With r²SCAN+rVV10, we obtain for C4H3N3O in Pna21 an energy offset between the first and second valence bands of 0.00 eV.
With r²SCAN+U, we obtain for rhombohedral Nb<sub>3</sub>PuK<sub>2</sub>O<sub>12</sub> in R-3m a magnitude of the spin contribution to the plutonium magnetic moment in the presence of SOC of 1.15 μ_B.
Calculations on jarandolite CaB<sub>3</sub>O<sub>7</sub>H<sub>3</sub> with DFT-r2SCAN yield a CBM effective mass of 0.62 m₀.
With DFT-r2SCAN, we obtain for monoclinic AuPtTeO<sub>6</sub> in C2/c a number of 5p electrons per tellurium atom in filled states of 1.3, a centre of gravity of the occupied Te 5p states with respect to the top of the valence band of -6.66 eV, a number of 2p electrons per oxygen atom in filled states of 4.9 and a centre of gravity of the occupied O 2p states with respect to the top of the valence band of -4.18 eV.